First-principles data

Formula  System  Method  Remark  Binding energy of occupied level 6 (counted from the highest, with levels of like energy grouped) [eV]  Binding energy of occupied level 7 (counted from the highest, with levels of like energy grouped) [eV]
gaseous NH2Br  name: bromoamine  G0W0@ωB97X-D3(BJ)//ωB97X-D3(BJ)  not checked against measurements  23.8  28.6